DFT results

CaTiO3-based perovskite alloy with 3 Nd on the Ca sublattice and 3 Al on the Ti sublattice per 8 formula units, SG P1, 1 SQS cell, unstressed, pc axes a ≤ b ≤ c by PBEsol on r2SCAN+rVV10 geometries (remark: not checked against measurements) → average BEC of Ca along a 2.52 e, mean Ca BEC along b 2.51 e, mean Z*_cc(Ca) 2.70 e, average BEC of Nd along a 3.97 e, mean Nd BEC along b 4.21 e, mean Z*_cc(Nd) 3.90 e